1. CHF3 adsorbed on bare GaN(10-10), coverage 1.01 per nm², intact: HSE06-D3//r²SCAN+rVV10 (remark: not checked against measurements) adsorption energy (negative if bound) -0.48 eV
2. Si₂H₆ adsorbate on the CoSi(100) slab with mixed Co–Si termination and a pre-existing adlayer of 3.4 CH₂CHCH₂ units per nm², cell cross-section 1.17 nm^2: r²SCAN+rVV10//rev-vdW-DF2 (remark: the same calculation in rev-vdW-DF2 missed its lab check on clean surfaces; the layer rearranges into a higher form than its reference, and a lower one may exist; an adsorbed state may be short-lived; it may split as it lands; the slab's lower magnetic state isn't used) adsorption energy E_ads (negative = bound) -2.11 eV, change in E_ads with respect to the pristine surface (positive = less strongly bound) 0.56 eV
3. atomic F on Si-terminated tetragonal WSi₂(112) with 14.5 F per nm² preadsorbed, cell cross-section 1.24 nm^2: optB88-vdW//rev-vdW-DF2 (remark: the same calculation in rev-vdW-DF2 missed its lab check on clean surfaces; the surface itself rearranges; the layer rearranges into a lower form than its reference; may include a further rebuilding of the surface) adsorption energy E_ads (negative = bound) -4.24 eV, change in E_ads with respect to the pristine surface (positive = less strongly bound) 1.39 eV
4. MeOH adsorbed on α-cristobalite SiO2(101) with 4.9 Cl per nm², coverage 0.61 × 10¹⁴ cm⁻², molecular state: HSE06-D3//r²SCAN+rVV10 (remark: not checked against measurements) adsorption energy (negative if bound) -0.33 eV
5. Pt(MeCp)Me3 adsorbed on amorphous HfO2 with 6.7 F per nm², coverage 0.84 × 10¹⁴ cm⁻², molecular state: ωB97M-V//r²SCAN+rVV10 (remark: not checked against measurements; one small patch, and a learned potential made the glass; the surface is metastable, as it has a lower form) adsorption energy (negative if bound) -1.25 eV
6. OH adsorbed on fluorinated anatase TiO2(001), with 4.7 terminal F per nm², coverage 0.78 per nm², intact: r²SCAN+rVV10 (remark: not checked against measurements; the real surface's reconstruction is left out) adsorption energy (negative if bound) -1.06 eV
7. clean Nb(110) surface with adsorbed methanol, coverage 0.81 × 10¹⁴ cm⁻², molecular state: r²SCAN+rVV10 (remark: this method missed its lab check; at best metastable, as a reacted form is lower in r2SCAN+rVV10) adsorption energy (negative if bound) -1.05 eV
8. SiH(NMe2)3 adsorbed on hydroxylated β-Ga2O3(010), with 5.8 terminal OH and 5.8 bridging OH per nm², coverage 0.73 × 10¹⁴ cm⁻², molecular state: ωB97M-V//r²SCAN+rVV10 (remark: not checked against measurements) adsorption energy (negative if bound) -0.97 eV